According to DFT (r2SCAN), MgTaCo6 (space group P4/mmm) has a lowest optical-branch frequency at the BZ center (negative for an imaginary mode) of 124.5 1/cm.

According to MACE-MPA-0 (machine-learned potential), CuZnSi2O6 (space group P3m1, #156) has a lowest optical-branch frequency at the BZ center (negative for an imaginary mode) of 34.68 1/cm.

According to DFT-PBEsol, CaMgZnSi2 (space group I-4m2) has a lowest optical-branch frequency at the BZ center (negative for an imaginary mode) of 93.76 1/cm.

At the rVV10 level, CS2 (space group P42/mnm, #136) shows a lowest optical-branch frequency at the BZ center (negative for an imaginary mode) of 58.56 1/cm.

At the r2SCAN+D3(BJ) level, C14H30Cl2N4O8 (space group P1) (at 4 GPa) (remark: doubtful: the cell isn't fully relaxed) shows a lowest optical-branch frequency at the BZ center (negative for an imaginary mode) of 46.37 1/cm.

At the PET-MAD-S 1.6 (machine-learned potential) level, CaAu4As2 (space group R-3m, #166) shows a lowest optical-branch frequency at the BZ center (negative for an imaginary mode) of -36.43 1/cm.

At the MACE-MPA-0 (machine-learned potential) level, VCo4Al3 (space group P4/mmm, #123) shows a lowest optical-branch frequency at the BZ center (negative for an imaginary mode) of 104.5 1/cm.

According to SevenNet-0 (machine-learned potential), Nb6W5Ni (space group Immm) has a lowest optical-branch frequency at the BZ center (negative for an imaginary mode) of 32.18 1/cm.

At the SevenNet-l3i5 (machine-learned potential) level, TiPdAu (space group I4mm) shows a lowest optical-branch frequency at the BZ center (negative for an imaginary mode) of 121.2 1/cm.

At the DFT-PBEsol level, CoNb2O6 (space group P42/mnm, #136) shows a lowest optical-branch frequency at the BZ center (negative for an imaginary mode) of -62.83 1/cm.

According to PET-OMat-S (machine-learned potential), Nb5Mo4 (space group P-3m1, #164) has a lowest optical-branch frequency at the BZ center (negative for an imaginary mode) of 120.6 1/cm.

At the PET-OMat-S (machine-learned potential) level, ordered Sn0.4Ge0.6S0.4Se0.6 (space group R3m, #160) shows a lowest optical-branch frequency at the BZ center (negative for an imaginary mode) of 36.10 1/cm.

According to DFT (LDA), GeBi2Sb2Te7 (space group P-3m1) has a lowest optical-branch frequency at the BZ center (negative for an imaginary mode) of 18.75 1/cm.

According to PET-MAD-S 1.6 (machine-learned potential), Hf2RhPd3 (space group P4mm, #99) has a lowest optical-branch frequency at the BZ center (negative for an imaginary mode) of 74.21 1/cm.

According to MACE-MPA-0+D3(BJ) (machine-learned potential), HfPt2S6 (space group C2/m) has a lowest optical-branch frequency at the BZ center (negative for an imaginary mode) of 36.18 1/cm.

At the DFT-PBEsol level, NbAlN (space group P4/nmm, #129) shows a lowest optical-branch frequency at the BZ center (negative for an imaginary mode) of 132.1 1/cm.

At the DFT-PBEsol level, ordered In0.4Ga0.6P (space group Imm2, #44) shows a lowest optical-branch frequency at the BZ center (negative for an imaginary mode) of 59.20 1/cm.

According to DFT-PBEsol, Mo4NiGaS8 (space group F-43m, #216) has a lowest optical-branch frequency at the BZ center (negative for an imaginary mode) of 130.9 1/cm.

According to DFT (r2SCAN), FeNi6Cu (space group P4/mmm, #123) has a lowest optical-branch frequency at the BZ center (negative for an imaginary mode) of 156.5 1/cm.

According to SevenNet-l3i5 (machine-learned potential), Co3Ni8 (space group C2/m, #12) has a lowest optical-branch frequency at the BZ center (negative for an imaginary mode) of 111.6 1/cm.

At the SevenNet-0 (machine-learned potential) level, Co2Cu7Sn3 (space group P3m1, #156) shows a lowest optical-branch frequency at the BZ center (negative for an imaginary mode) of 23.78 1/cm.

At the rVV10 level, C6H9N3Te2 (space group P21, #4) shows a lowest optical-branch frequency at the BZ center (negative for an imaginary mode) of 28.37 1/cm.

According to GFN1-xTB (tight binding), ordered Ge0.9Sn0.1 (space group I-4, #82) has a lowest optical-branch frequency at the BZ center (negative for an imaginary mode) of 68.85 1/cm.

At the PET-OMAD-S (machine-learned potential) level, SnAu2SbBi2 (space group Cm, #8) (remark: doubtful) shows a lowest optical-branch frequency at the BZ center (negative for an imaginary mode) of 29.99 1/cm.

According to SevenNet-0 (machine-learned potential), BaCo4O7 (space group P63/m, #176) (remark: not the ground state) has a lowest optical-branch frequency at the BZ center (negative for an imaginary mode) of -66.57 1/cm.

According to PET-OMAD-S (machine-learned potential), Y2Pt3PdCd2 (space group P3m1, #156) has a lowest optical-branch frequency at the BZ center (negative for an imaginary mode) of 53.20 1/cm.

At the MACE-MPA-0 (machine-learned potential) level, K2TiWN4 (space group I-4, #82) shows a lowest optical-branch frequency at the BZ center (negative for an imaginary mode) of 59.49 1/cm.

At the PET-OMat-S (machine-learned potential) level, NbWRh6 (space group P-3m1, #164) shows a lowest optical-branch frequency at the BZ center (negative for an imaginary mode) of 81.32 1/cm.

According to PET-MAD-S 1.6 (machine-learned potential), Hf2Zn3Al3 (space group Pmmm, #47) has a lowest optical-branch frequency at the BZ center (negative for an imaginary mode) of 104.9 1/cm.

At the PET-OMat-S (machine-learned potential) level, Cd4Mg3S2Se5 (space group R3m) shows a lowest optical-branch frequency at the BZ center (negative for an imaginary mode) of 32.39 1/cm.

According to MACE-MPA-0 (machine-learned potential), W2CoPt (space group Pmmm, #47) has a lowest optical-branch frequency at the BZ center (negative for an imaginary mode) of 82.87 1/cm.

According to DFT-PBEsol, MoCoIrGe (space group F-43m, #216) has a lowest optical-branch frequency at the BZ center (negative for an imaginary mode) of 166.2 1/cm.